Computed values

With MACE-MPA-0 (machine-learned potential), we obtain for ordered ZnSn0.5Si0.5O3 (space group R3, No. 146) (remark: without LO-TO splitting) a highest phonon wavenumber at q = 0 (without LO–TO splitting) of 659 cm-1.
With HSE06@PBE, we obtain for CsKHCl (space group P4mm, No. 99) (+2.4% uniaxial strain along [001]) a computed bandgap of 4.0 eV.
Experiment gives SiZrO4 (α, I41/amd) a formation enthalpy of -2031.2 kJ/mol (298 K). Calculations on SiZrO4 (space group Cmmm, No. 65) with DFT (LDA) yield a formation energy of -3.3 eV per atom.
With rev-vdW-DF2, we obtain for WMoS2Se2 (space group P-6m2) (-1.5% biaxial strain in the (0001) plane) a strain energy of 6.989 meV per atom and a mean in-plane stress σ∥ (positive = tensile) of -3.927 GPa.
Calculations on Ni6PbO8 (space group I4/m, No. 87) with PBE+U yield a largest local spin magnetic moment μ_spin of 1.740 μB.
Calculations on TaSbSe5 (space group I4mm, No. 107) with DFT-PBE yield an atomic volume of 48 Å^3/atom.
Calculations on LaSbFe2O6 (space group R32, No. 155) with DFT-PBE yield a density of electronic states g(E) within roughly 0.2 eV on either side of the Fermi level of 0.516 states/eV per atom, a spin polarisation near the Fermi level of -59.07 % and a largest local spin magnetic moment μ_spin of 2.821 μB.
Calculations on Ba3TaTi2O9 (space group P4/mmm, No. 123) (-4.5% uniaxial strain along [100]) with revPBE (remark: doubtful) yield a density of electronic states g(E) within roughly 0.4 eV on either side of the Fermi level of 0.192 states/eV per atom.